Simulation summary

Compound, Case, Functional, Remark, Metastable (0/−) thermodynamic transition level above the valence band edge [eV], Metastable (0/−) thermodynamic transition level below the conduction band edge [eV]
baddeleyite-type hafnium(IV) oxide, Sr(Hf) center, hybrid DFT (HSE06), the host may rearrange around Sr_Hf(0), 1.33, 4.36